Crystal	System	Method	Remark	Electric quadrupole interaction constant C_Q(⁶⁷Zn) [MHz]	EFG asymmetry parameter η
amorphous InGaZnO4	Zn atom (neighbours O at 1.93, 1.98 and 2.02 Å; H at 1.66 Å; nearest metal Ga at 2.89 Å; 1.66 Å from the defect) at interstitial H (charge -1; as H on metal; nearest metals Zn at 1.7 Å, Zn at 1.7 Å, Ga at 2.2 Å, In at 2.8 Å and In at 3.0 Å)	LAK on r²SCAN geometries	such values missed their lab check; a learned potential made the glass; usually not the lowest form at this charge	16.1	0.53